| crystal | functional | remark | ΔE_form (ref. CH₄(g) and H₂(g)) [eV] |
|---|---|---|---|
| Ru(10-11) with adsorbed C₂H₅ | RPBE//rev-vdW-DF2 | the same calculation in rev-vdW-DF2 missed its lab check | 1.43 |